Computed values

Q: What does PET-OMat-S (machine-learned potential) give for AlIn2N2As (space group P3m1) (remark: without LO-TO splitting)?
A: The highest zone-center phonon frequency is 716 cm⁻¹.

Task: estimate the EAM (force field) result for CoAu3 (space group Pm-3m) (remark: not the ground state).
Answer: volume 15.5 Å³ per atom